Calculations on PdBaTe [P-6m2] with a constant relaxation time in r²SCAN with spin-orbit coupling yield a thermopower of the undoped material at 600 K of 13 μV K⁻¹, a Seebeck coefficient at 600 K and an electron concentration of 10²⁰ cm⁻³ in the constant relaxation time approximation of -170 μV K⁻¹ and a CRTA Seebeck coefficient α at a p-type carrier density of 10²⁰ cm⁻³ and 600 K of 108 μV K⁻¹.
With a constant relaxation time in r²SCAN with spin-orbit coupling, we obtain for Ti2CO2 [R-3m] (temperature: 600) a thermopower of the undoped material at 600 K of 245 μV K⁻¹.
With a constant relaxation time in r²SCAN with spin-orbit coupling, we obtain for Na2CeP2 [P-3m1] (temperature: 600) a thermopower of the undoped material at 600 K of 739 μV K⁻¹.
With a constant relaxation time in r²SCAN with spin-orbit coupling, we obtain for CZTS (Cu2ZnSnS4) [I-42m] (temperature: 600) a thermopower of the undoped material at 600 K of -176 μV K⁻¹.